[DFT-r2SCAN] N2 Ti3 (space group R-3c): ΔEf = -1.62 eV/atom
[r²SCAN+U] NiVO4 (space group C2/m): ΔEf = -1.70 eV/atom
[r²SCANh] Al1 Na1 O4 Ti1 (space group Pmc21): ΔEf = -3.06 eV/atom
[rev-vdW-DF2] NiAs-type TiSb: ΔEf = -0.48 eV/atom [lab value: formation enthalpy = -0.7286 eV/atom (combustion calorimetry)]
[DFT-r2SCAN] Mn1 N2 Sr1 (space group P21/c): ΔEf = -0.81 eV/atom
[DFT-r2SCAN] Al1 Hf2 Si2 (space group Pbam): ΔEf = -0.59 eV/atom
[DFT-r2SCAN] Cd1 Sb2 (space group I4122): ΔEf = -0.06 eV/atom
[DFT-r2SCAN] Ba1 N2 Zr1 (space group P4/nmm): ΔEf = -1.53 eV/atom
[DFT-r2SCAN] K4Al3Si3O12Cl sodalite: ΔEf = -2.95 eV/atom
[DFT-r2SCAN] Ca1 Ga1 Pt1 (space group Pnma), ISPIN = 1: ΔEf = -0.99 eV/atom
[DFT-r2SCAN] BaAl2C2 (space group P-3m1): ΔEf = -0.08 eV/atom
[r²SCAN+rVV10] Ag2GeO3 (space group P212121): ΔEf = -1.00 eV/atom
[DFT-r2SCAN] Ni5Pt2 (space group C2/m): ΔEf = -0.08 eV/atom
[DFT-r2SCAN] B6 Co21 W2 (space group Fm-3m): ΔEf = -0.13 eV/atom
[DFT-r2SCAN] Mn1 Si2 Th1 (space group Cmcm): ΔEf = -0.63 eV/atom
[r²SCAN+D4] C14 F8 S4 (space group P21/c): ΔEf = -0.44 eV/atom
[r²SCAN+rVV10] Li1 Mo1 S2 (space group P-1): ΔEf = -1.15 eV/atom
[HSEsol] Cu2ZnSnTe2Se2 (space group C2): ΔEf = -0.41 eV/atom
[DFT-r2SCAN] Ge1 O6 Rb2 Te1 (space group R3): ΔEf = -1.60 eV/atom
[r²SCAN+rVV10] La3PN5 (space group I4/mcm): ΔEf = -1.47 eV/atom
[DFT-r2SCAN] NiCuAl (space group Cmcm): ΔEf = -0.41 eV/atom
[DFT-r2SCAN] Co3RuGa4 (space group Pmmm): ΔEf = -0.23 eV/atom
[DFT-r2SCAN] Hf3 La1 N4 (space group R-3m): ΔEf = -1.84 eV/atom
[r²SCAN+rVV10] Ag2 Cl3 K1 (space group Immm): ΔEf = -1.18 eV/atom
[DFT-r2SCAN] Bi2 Fe1 (space group I4/mcm): ΔEf = 0.36 eV/atom
[r²SCAN+rVV10] Be1 S5 Zn4 (space group I-4): ΔEf = -1.02 eV/atom
[DFT-r2SCAN] Mn2 O5 Sr2 (space group Pbam): ΔEf = -2.65 eV/atom
[DFT-r2SCAN] Au3 Ga2 Mg1 (space group P-3m1): ΔEf = -0.23 eV/atom
[DFT-HSE06] Ag1 S1 Sb1 (space group Pnma): ΔEf = -0.16 eV/atom
[r²SCAN+U] RaF2 (space group Fm-3m): ΔEf = -4.09 eV/atom
[r²SCAN+U] Ba2 Cu1 Fe1 O6 Pb2 (space group Pnc2): ΔEf = -1.90 eV/atom
[r²SCAN+rVV10] Cs2HgSiTe4 (space group I-42m): ΔEf = -0.68 eV/atom